rev-vdW-DF2//r2SCAN+rVV10 predicts that the reaction O-H* + RuCp2 → O-Ru(C5H5)* + CpH (RuCp2 = bis(cyclopentadienyl)ruthenium) on TiN(111) covered by a complete O layer continuing the N sublattice, with H on one third of the O atoms (0.93 nm² of surface per supercell) (remark: r2SCAN+rVV10 missed its lab check on barriers; the path was followed in a higher electronic state) has an activation barrier relative to the adsorbed state of 2.34 eV and a transition-state level, with the zero of energy at the separated reactants of 1.51 eV. r2SCAN+rVV10 gives the reaction C3H7O* → C3H6 + O* + H* at a full inhibitor layer of isopropanol (bound by iPrOH + OH* → C3H7O* + H2O; 5.0 per nm²) on amorphous HfO2 with 6.7 OH per nm² (1.19 nm² cell) (remark: this method missed its lab check on layers' densities and losses; a lower path may exist; one patch of a glass that a learned potential made) an activation energy of 1.91 eV. r2SCAN+rVV10 predicts that the reaction Ru(dmbd)(CO)2* + H2 → RuH(CO)2(dmbd·H)* on amorphous Si3N4 with 4.3 NH2 and 4.3 NH per nm², carrying the product of Ru(dmbd)(CO)3 → Ru(dmbd)(CO)2* + CO (1.16 nm² of surface per supercell) (remark: not checked against measurements; a higher saddle may lie on the way; its edge-sharing tetrahedra may be unusually reactive; one patch of a glass that a learned potential made; the slab has a lower form) has an activation barrier relative to the adsorbed state of 0.93 eV and a transition-state level, with the zero of energy at the separated reactants of 0.85 eV. RPBE//r2SCAN+rVV10 gives the reaction Si-H* + SiHCl3 → Si-Cl* + SiH2Cl2 (ligand's swap with surface hydrogen) on Si(100)-(2×1), with one H on each dimer atom (1.18 nm² cell) (remark: not checked against measurements) an activation energy E_a measured from the adsorbed state of 1.78 eV, an energy of the activated complex with the isolated reactants taken as zero of 2.03 eV, an E_a,rev (from adsorbed products) of 1.77 eV and an overall energy barrier including desorption (largest rise from any state to a subsequent one) of 2.03 eV. ωB97M-V//r2SCAN+rVV10 predicts that the etch step (*O)2SiF(OH) + H2O(g) → (*O)SiF(OH)2 + *OH (H2O breaking the Si-O back bond) on a-SiO2, surface OH number density = 4.1 per nm² (Si site with initial d(Si–F) = 1.59 Å and d(Si–O) = 1.59, 1.61, 1.63 Å, 1.45 nm² supercell) (remark: r2SCAN+rVV10 missed its lab check on barriers; one patch of a glass that a learned potential made; one site of one small amorphous model; the reference surface relaxed to a lower form; the surface is metastable, as it has a lower form) has an E_a from the adsorbed state of 1.50 eV, a relative energy of the transition state, with the separated reactants as zero of 0.73 eV and a reverse reaction barrier of 0.86 eV. RPBE//r2SCAN+rVV10 gives the reaction BH3(g) → BH2* + H* (dissociative adsorption) at the two atoms of one dimer (bare Ge and bare Ge) on clean Ge(001)-(2×1) under +1.5% biaxial strain (slab model with a 2.64 nm² lateral cell) (remark: r2SCAN+rVV10 missed its lab check on barriers) an E_a from the adsorbed state of 0.19 eV and a ΔE‡ measured from the infinitely separated reactants of -0.71 eV. RPBE//r2SCAN+rVV10 predicts that the reaction CH3* + H* → CH4(g) (recombinative desorption) at two bonded surface atoms (Ga-CH3 and N-H) on otherwise clean In0.25Ga0.75N(10-10) surface (slab model with a 1.39 nm² lateral cell) (remark: r2SCAN+rVV10 missed its lab check on barriers; one random arrangement of the alloy) has an activation barrier of 2.33 eV and an activation energy of the reverse reaction starting from the adsorbed products of 1.14 eV. HSE06-D3(BJ)//r2SCAN+rVV10 gives the reaction O-H* + Mo(NtBu)2(NMe2)2 → O-Mo(NtBu)(NHtBu)(NMe2)2* (Mo(NtBu)2(NMe2)2 = bis(tert-butylimido)bis(dimethylamido)molybdenum) on amorphous Al2O3 with 7.2 OH per nm² (2.22 nm² cell) (remark: r2SCAN+rVV10 missed its lab check on barriers; a lower path may exist; a proton moves first, over the path's highest saddle; includes a surface proton's move; one patch of a glass that a learned potential made; the slab has a lower form) an activation barrier relative to the adsorbed state of 0.06 eV. rev-vdW-DF2//r2SCAN+rVV10 gives the reaction butanal → butanal* (bound by its C and its O) on amorphous MoO3 with 4.1 OH/nm² (model of the native oxide on Mo) (1.46 nm² of surface per supercell) (remark: r2SCAN+rVV10 missed its lab check on barriers; a lower path may exist; one patch of a glass that a learned potential made) an activation barrier relative to the adsorbed state of 1.11 eV and a transition-state level, with the zero of energy at the separated reactants of 0.13 eV. r2SCAN+rVV10 predicts that the etch step (*Si)GeCl3 + *Si-Cl → *Si-*Si + GeCl4(g), where the two that stay were already bonded before the step (GeCl4 leaving, with a neighbour's Cl; once the site has reacted with 2 Cl2) on Si0.5Ge0.5(100)-(2×1) slab with every dimer atom bonded to a single Cl (initial bond lengths at one Ge site: Ge–Cl 2.17, 2.17, 2.17 Å, Ge–Si 2.52 Å, cell area 1.22 nm²) (remark: this method missed its lab check on barriers; a lower path may exist; includes the strain of a crowded layer; one random arrangement of the alloy) has an activation barrier of 0.51 eV, an E_a,rev (from the adsorbed products) of 0.50 eV and an overall barrier including desorption (largest rise from any state to a later one) of 0.51 eV. r2SCAN+rVV10 predicts that the reaction N2H4(g) → N2H3* + H* (dissociative adsorption; N2H3 goes to the Ga atom and H to the N atom) at two bonded surface atoms (bare Ga and bare N) on clean GaN(10-10) (1.32 nm² cell) (remark: this method missed its lab check on barriers) has an E_a from the adsorbed state of 0.63 eV, a ΔE‡ measured from the infinitely separated reactants of -1.56 eV and an E_a,rev of 1.60 eV. r2SCAN+rVV10 gives the reaction EtSH → SEt* + H* (by S-H scission; EtSH = ethanethiol) on bare molybdenum(110) (1.12 nm² of surface per supercell) (remark: this method missed its lab check on barriers) an activation barrier relative to the adsorbed state of 0.15 eV and a transition-state level, with the zero of energy at the separated reactants of -1.77 eV. r2SCAN+rVV10 gives the reaction O-H* + (O)2Zr(NMe2)2* → (O)3Zr(NMe2)* + HNMe2 (later ligand exchange; following O-H* + Zr(NMe2)4 → O-Zr(NMe2)3* + HNMe2 and then O-H* + O-Zr(NMe2)3* → (O)2Zr(NMe2)2* + HNMe2; the grafted Zr is bonded to four O of the surface) on hydroxylated monoclinic ZrO2(-111) surface with a bridging OH density of 4.5 nm⁻² (slab model with a 1.33 nm² lateral cell) (remark: this method missed its lab check on barriers; may be largely strain) an activation barrier relative to an intermediate of 0.72 eV, an activation energy of the reverse reaction starting from the adsorbed products of 0.58 eV and an overall energy barrier including desorption (largest rise from any state to a later one) of 1.79 eV. r2SCAN+rVV10 gives the reaction C4H7O* → C3H7* + CO* at a full inhibitor layer of butanal (bound by butanal → C4H7O* + H*; 3.8 per nm²) on pristine C54-TiSi2(001) (1.57 nm² of surface per supercell) (remark: this method missed its lab check on layers' densities and losses; the slab has a lower form) an activation energy of 1.55 eV. optB88-vdW//r2SCAN+rVV10 predicts that the reaction MoCl5 → MoCl4* + Cl* on bare TiC(100) (1.21 nm² cell) (remark: r2SCAN+rVV10 missed its lab check on barriers) has an activation barrier relative to the adsorbed state of 0.98 eV and a transition-state level, with the zero of energy at the separated reactants of -3.16 eV. RPBE//r2SCAN+rVV10 predicts that the reaction SiH3* → SiH2* + H* (decomposition of an adsorbed fragment; the group's H moves to a surface Si atom that is three or more bonds from its site, and its Si atom bonds to a surface Si atom that is two bonds from its site) at the two atoms of one dimer (Si-SiH3 and Si-H) on otherwise clean Si(001)-2×1, with one P atom just under the site (2.36 nm² cell) (remark: r2SCAN+rVV10 missed its lab check on barriers; a bare dimer is flat rather than buckled in some state; a lower path may exist; its electronic state is in doubt) has an activation barrier of 1.08 eV and an E_a,rev of 1.71 eV.